With PET-OMAD-S (machine-learned potential), we obtain for AlRhPdZn (space group F4̄3m) a shear modulus (Hill average) of 42.53 GPa, a Young's modulus (Hill average) of 118.0 GPa, an elastic constant C11 of 187.1 GPa, an elastic constant C12 of 166.8 GPa, an elastic constant C44 of 98.54 GPa and a Poisson's ratio (Hill average) of 0.387.

Calculations on In₂Al₅As₇ (space group I4̄m2) with PET-OMat-S+D3(BJ) (machine-learned potential) yield a shear modulus (Hill average) of 34.32 GPa, a Young's modulus (Hill average) of 87.99 GPa, an elastic constant C11 of 121.0 GPa, an elastic constant C12 of 29.62 GPa, an elastic constant C13 of 52.06 GPa and an elastic constant C33 of 96.25 GPa.

With PET-OMat-S (machine-learned potential), we obtain for VNb₂TaC₄ (space group Pmm2) a shear modulus (Hill average) of 171.2 GPa, a Young's modulus (Hill average) of 428.2 GPa, a Poisson's ratio (Hill average) of 0.250, a longitudinal speed of sound in a polycrystal of 7.601 km/s, a transverse speed of sound in a polycrystal of 4.387 km/s and an elastic Debye temperature of 654.7 K.

With SevenNet-l3i5 (machine-learned potential), we obtain for Nb₄WCr (space group P4/mmm) a shear modulus (Hill average) of 28.94 GPa, a Young's modulus (Hill average) of 82.77 GPa, an elastic constant C11 of 259.6 GPa, an elastic constant C12 of 172.5 GPa, an elastic constant C13 of 167.9 GPa and an elastic constant C33 of 241.1 GPa.

Calculations on AlLaZnIn₂ (space group I4mm) with SevenNet-0 (machine-learned potential) yield a shear modulus (Hill average) of 10.63 GPa, a Young's modulus (Hill average) of 29.91 GPa, an elastic constant C11 of 66.22 GPa, an elastic constant C12 of 46.07 GPa, an elastic constant C13 of 47.05 GPa and an elastic constant C33 of 69.45 GPa.

Calculations on Be₂GeSiP₄ (space group I4̄) with MACE-MPA-0 (machine-learned potential) yield a shear modulus (Hill average) of 53.27 GPa, a Young's modulus (Hill average) of 133.3 GPa, an elastic constant C11 of 134.9 GPa, an elastic constant C12 of 65.42 GPa, an elastic constant C13 of 67.41 GPa and an elastic constant C33 of 135.0 GPa.

With PBEsol, we obtain for HgZn₄SSe₄ (space group R3m) a shear modulus (Hill average) of 25.15 GPa, a Young's modulus (Hill average) of 66.61 GPa, an elastic constant C11 of 99.73 GPa, an elastic constant C12 of 43.48 GPa and an elastic constant C13 of 41.10 GPa.

With PBEsol, we obtain for Ba₂HfPdO₆ (space group Fm3̄m) a shear modulus (Hill average) of 102.0 GPa, a Young's modulus (Hill average) of 255.3 GPa, an elastic constant C11 of 345.2 GPa, an elastic constant C12 of 84.61 GPa and an elastic constant C44 of 86.46 GPa.